crystal	case	functional	remark	E_B(Hf 4f7/2) (adsorbate-free surface E_vac = 0, calibrated to one experimental line) [eV]
fluorinated monoclinic HfO2(-111), with 18.3 F per nm²	surface Hf atom (bonded to 4 F and 4 O, and to N of the adsorbate; 2.5 Å below the adsorbate-free surface's top heavy atom) beside intact adsorbed benzotriazole, coverage 0.76 per nm²	PBEsol ΔSCF on r2SCAN+rVV10 geometries	its lab check passed, but had no case like this; the surface is metastable, as it has a lower form; its calibration, in a metal, may not carry over; a bond of the surface opens; less sure for a transition metal in a compound	24.30